[transition-state theory on r2SCAN+rVV10] clean (001)-oriented slab of monoclinic HfO₂, etch step SF6(g) → 2 F (each on 2 Hf) + SF4 (on 1 O) (SF6 breaking its S-F bond), 1.06 nm² cell (remark: not checked against measurements; the surface is metastable, as it has a lower form): common logarithm of the reaction frequency per free site in s⁻¹ at 25 °C, gas supplied at 1 Torr = -7.3, common logarithm of the reaction frequency per free site in s⁻¹ at 250 °C, gas supplied at 1 Torr = -2.7, common logarithm of the reaction frequency per free site in s⁻¹ at 600 °C, gas supplied at 1 Torr = 0.1, log10 of the rate constant (s⁻¹) from the adsorbed state at 25 °C = -3.6, log10 of the rate constant (s⁻¹) from the adsorbed state at 250 °C = 3.9, log10 of the rate constant (s⁻¹) from the adsorbed state at 600 °C = 8.0
[r2SCAN+rVV10 with PBEsol's Born charges and ε∞] perovskite SrTiO3 with 1 Ca for Sr in 8 formula units, stress-free, space group P1, pseudocubic axes a ≤ b ≤ c, single domain at 0 K and fixed strain (remark: this method missed its lab check; a very soft mode makes the permittivity uncertain along one axis; functionals disagree on whether it's polar; the cell is polar, so this may be a frozen ferroelectric's response; omits the quantum motion that keeps real SrTiO3 non-polar): smallest principal static dielectric constant εs,min = 269, principal static dielectric constant ε2 (ε1 ≤ ε2 ≤ ε3) = 520, maximum principal static relative permittivity = 900